At the r2SCAN+rVV10 level, Tl$_2$DyCl$_5$ (space group #62) (window: 120 400) shows a scattering efficiency S of the strongest band at Raman shifts from 120 to 400 cm⁻¹ of 81.7 10⁻⁹ per cm and steradian, a total Raman efficiency S$_{tot}$ in the 120–400 cm⁻¹ window without LO lines of 385.6 10⁻⁹ per cm and steradian, a fraction of the full spectrum's integrated Raman intensity due to the strongest line from 120 to 400 cm⁻¹ of 18 % and a highest Γ-point phonon frequency without LO–TO splitting of 261 cm^-1. According to perturbation theory for the Raman spectrum (r2SCAN, on optB88-vdW's modes), P$_2$H (space group #12) (window: 120 400) has a scattering efficiency S of the strongest band at Raman shifts from 120 to 400 cm⁻¹ of 2580.5 10⁻⁹ per cm and steradian, a total Raman efficiency S$_{tot}$ in the 120–400 cm⁻¹ window without LO lines of 4859.9 10⁻⁹ per cm and steradian and a fraction of the full spectrum's integrated Raman intensity due to the strongest line from 120 to 400 cm⁻¹ of 15 %. According to r2SCAN, Ca$_2$Hf$_7$O$_{16}$ (space group #148) (window: 120 400) has a scattering efficiency S of the strongest band at Raman shifts from 120 to 400 cm⁻¹ of 48.1 10⁻⁹ per cm and steradian, a total Raman efficiency S$_{tot}$ in the 120–400 cm⁻¹ window without LO lines of 240.7 10⁻⁹ per cm and steradian, a fraction of the full spectrum's integrated Raman intensity due to the strongest line from 120 to 400 cm⁻¹ of 14 % and a highest Γ-point phonon frequency without LO–TO splitting of 799 cm^-1.